[LAK on r2SCAN geometries] F-43m SiGe host with vanadium incorporated at 3.12% of the silicon lattice positions (7.3×10²⁰ cm⁻³), ordered alloy, periodic dopants in charge state q = 0, undoped lattice parameters from r2SCAN, w/o SOC (remark: not checked against measurements): Fermi energy measured down from the top of the valence band in the dopant-free host with as many holes and a uniform neutralizing background = 0.289 eV
[TASK on r2SCAN geometries] AlSb (F-43m) with C on 1.56% of the Sb sites (2.7×10²⁰ cm⁻³), periodic array of neutral dopants, at the undoped r2SCAN+rVV10 lattice, no spin-orbit coupling (remark: not checked against measurements): VBM position above E_F = 0.105 eV, E_C − E_F = 2.152 eV
[r2SCAN meta-GGA] F-43m InSb host with germanium incorporated at 3.12% of the antimony lattice positions (4.5×10²⁰ cm⁻³), periodic doping, neutral charge state, lattice vectors held at pristine r2SCAN+rVV10 values, SOC off (remark: not checked against measurements): VBM position above E_F = 0.197 eV, E_C − E_F = 0.277 eV
[r2SCAN meta-GGA] F-43m GaSb host with carbon incorporated at 1.56% of the antimony lattice positions (2.7×10²⁰ cm⁻³), periodic doping, neutral charge state, lattice vectors held at pristine r2SCAN+rVV10 values, SOC off (remark: not checked against measurements): Fermi energy measured down from the top of the valence band in the dopant-free host with as many holes and a uniform neutralizing background = 0.163 eV
[TASK on r2SCAN geometries] F-43m SiGe host with beryllium incorporated at 1.56% of the germanium lattice positions (3.7×10²⁰ cm⁻³), ordered alloy, periodic dopants in charge state q = 0, undoped lattice parameters from r2SCAN, w/o SOC (remark: not checked against measurements): E_VBM − E_F (pristine host, rigid bands, equal hole concentration) = 0.329 eV, electronic density of states at E_F from the undoped band structure, held rigid with the same number of valence band holes = 3.6e+21 per eV per cm³
[LAK on r2SCAN geometries] heavily zinc-doped GaAlAs2 (P-4m2) with 12.5% aluminum-site substitution (1.4×10²¹ cm⁻³), ordered alloy, periodic dopants in charge state q = 0, undoped lattice parameters from r2SCAN, w/o SOC (remark: not checked against measurements): Fermi energy measured down from the top of the valence band in the dopant-free host with as many holes and a uniform neutralizing background = 0.284 eV
[HSE06 on r2SCAN geometries] F-43m GaAs host with mercury incorporated at 3.12% of the gallium lattice positions (6.9×10²⁰ cm⁻³), periodic dopants in charge state q = 0, undoped lattice parameters from r2SCAN, w/o SOC (remark: not checked against measurements): VBM position above E_F = 0.211 eV, E_C − E_F = 1.390 eV
[HSE06 on r2SCAN geometries] Si-doped BAs (F-43m, 6.25% of As sites substituted, 2.3×10²¹ cm⁻³), periodic dopants in charge state q = 0, undoped lattice parameters from r2SCAN, w/o SOC (remark: not checked against measurements): E_VBM − E_F (pristine host, rigid bands, equal hole concentration) = 0.592 eV, electronic density of states at E_F from the undoped band structure, held rigid with the same number of valence band holes = 6.4e+21 per eV per cm³
[r2SCAN meta-GGA] Mg-doped AlAs (F-43m, 6.25% of Al sites substituted, 1.4×10²¹ cm⁻³), periodic dopants in charge state q = 0, undoped lattice parameters from r2SCAN, w/o SOC (remark: not checked against measurements): E_VBM − E_F (pristine host, rigid bands, equal hole concentration) = 0.228 eV, electronic density of states at E_F from the undoped band structure, held rigid with the same number of valence band holes = 9e+21 per eV per cm³
[r2SCAN meta-GGA] F-43m CdTe host with lithium incorporated at 3.12% of the cadmium lattice positions (4.5×10²⁰ cm⁻³), periodic doping, neutral charge state, lattice vectors held at pristine r2SCAN+rVV10 values, SOC off (remark: not checked against measurements): Fermi energy measured down from the top of the valence band in the dopant-free host with as many holes and a uniform neutralizing background = 0.126 eV
[LAK on r2SCAN geometries] 4H-SiC (P63mc) doped with beryllium to 1.3×10²¹ cm⁻³ (2.78% of the silicon sites), r2SCAN cell dimensions of the dopant-free crystal, periodic neutral dopants, h site 4-fold coordinated by C, local point group 3m, spin-orbit effects excluded (remark: not checked against measurements; another form is close in energy, and other methods may prefer it): E_VBM − E_F (pristine host, rigid bands, equal hole concentration) = 0.314 eV, electronic density of states at E_F from the undoped band structure, held rigid with the same number of valence band holes = 1.3e+22 per eV per cm³
[TASK on r2SCAN geometries] F-43m AlSb host with germanium incorporated at 3.12% of the antimony lattice positions (5.4×10²⁰ cm⁻³), periodic doping, neutral charge state, lattice vectors held at pristine r2SCAN+rVV10 values, SOC off (remark: not checked against measurements): Fermi energy measured down from the top of the valence band in the dopant-free host with as many holes and a uniform neutralizing background = 0.181 eV
[TASK on r2SCAN geometries] F-43m ZnTe host with antimony incorporated at 3.12% of the tellurium lattice positions (5.6×10²⁰ cm⁻³), periodic doping, neutral charge state, lattice vectors held at pristine r2SCAN+rVV10 values, SOC off (remark: not checked against measurements): E_VBM − E_F (pristine host, rigid bands, equal hole concentration) = 0.164 eV, electronic density of states at E_F from the undoped band structure, held rigid with the same number of valence band holes = 5.1e+21 per eV per cm³
[r2SCAN meta-GGA] GaP (F-43m) with C on 6.25% of the P sites (1.5×10²¹ cm⁻³), periodic array of neutral dopants, at the undoped r2SCAN lattice, no spin-orbit coupling (remark: not checked against measurements): Fermi energy measured down from the top of the valence band in the dopant-free host with as many holes and a uniform neutralizing background = 0.333 eV
[TASK on r2SCAN geometries] Na-doped ZnTe (F-43m, 6.25% of Zn sites substituted, 1.1×10²¹ cm⁻³), periodic doping, neutral charge state, lattice vectors held at pristine r2SCAN+rVV10 values, SOC off (remark: not checked against measurements): Fermi energy measured down from the top of the valence band in the dopant-free host with as many holes and a uniform neutralizing background = 0.257 eV
[TASK on r2SCAN geometries] GaP (F-43m) with Zn on 1.56% of the Ga sites (3.9×10²⁰ cm⁻³), periodic array of neutral dopants, at the undoped r2SCAN lattice, no spin-orbit coupling (remark: not checked against measurements): E_VBM − E_F (pristine host, rigid bands, equal hole concentration) = 0.145 eV, electronic density of states at E_F from the undoped band structure, held rigid with the same number of valence band holes = 4e+21 per eV per cm³
[TASK on r2SCAN geometries] F-43m InSb host with magnesium incorporated at 3.12% of the indium lattice positions (4.5×10²⁰ cm⁻³), periodic doping, neutral charge state, lattice vectors held at pristine r2SCAN+rVV10 values, SOC off (remark: not checked against measurements): Fermi energy measured down from the top of the valence band in the dopant-free host with as many holes and a uniform neutralizing background = 0.210 eV